DFT results

- hydroxylated (101) face of α-cristobalite SiO2 with 4.9 OH nm⁻² present as single silanols, band of the antisymmetric C-H stretch of CH3 bonded to O (2 modes per cell) at the reacting site after the step O-H* + SiMe3(OMe) → O-SiMe2(OMe)* + CH4, 1.6 nm² surface cell: r2SCAN+rVV10 (remark: such values missed their lab check in r2SCAN+rVV10; the product may have lower forms) intensity-weighted centroid of the harmonic frequencies 3095 cm-1, Morse-corrected vibrational frequency 2966 cm-1, harmonic frequency of the deuterated isotopologue (D replacing H) 2300 cm-1